Computed values

[rev-vdW-DF2] Ru(dmbd)(CO) adsorbed on Al-terminated RuAl(100), dmbd: 2,3-dimethylbutadiene: minimum adsorbate–surface Ru–Al distance = 2.56 Å, minimum Ru-Ru bond length between adsorbate and surface = 3.00 Å, minimum adsorbate–surface C–Al distance = 2.34 Å, largest Ru-C bond length inside the adsorbate = 2.33 Å, longest C–C bond in the adsorbed species = 1.50 Å, d_C–O of the adsorbed species = 1.18 Å